Calculated properties

According to DFT (PBEsol), HfZrSn$_2$S$_8$ (space group I$\bar{4}$m2, No. 119) has a hole eff. mass (directional harmonic avg.) of 0.677 m_0.
According to DFT (PBEsol), Cs$_2$KRbTe$_6$ (space group Cm, No. 8) has a hole eff. mass (directional harmonic avg.) of 0.517 m_0 and an excess enthalpy over a mechanical mixture of Cmc21 CsRbTe$_3$ and Cmc21 CsKTe$_3$ of 0.463 meV/atom.
At the r²SCAN+rVV10 level, a two-dimensional crystal of TlNbOBr$_4$ (space group C2, No. 5) (1-layer-thick film) shows a hole eff. mass (directional harmonic avg.) of 0.605 m_0.
At the SCAN level, Ca$_2$H$_3$F (space group Pmc2$_1$, No. 26) (remark: doubtful) shows a hole eff. mass (directional harmonic avg.) of 2.408 m_0.